First-principles data

According to r2SCAN+rVV10, the reaction O-[C4H12NSi]* + HfCl4 → O-HfCl3* + [C4H12NSi]Cl at a full inhibitor layer of bis(dimethylamino)dimethylsilane (bound by SiMe2(NMe2)2 + H* → SiC4H12N* + C2H7N; 0.7 per nm²) on SiOCH model surface of methylated a-SiO₂ (2.8 Si-CH₃/nm², 1.4 OH/nm²) (lateral cell area: 1.45 nm²) (remark: one patch of a glass that a learned potential made; the slab may have a lower form) has a r‡(Si–Cl) for the reacting atoms of 2.49 Å, a r‡(Hf–O) for the reacting atoms of 2.15 Å, a r‡(Si–O) for the reacting atoms of 2.20 Å and a r‡(Hf–Cl) for the reacting atoms of 2.53 Å.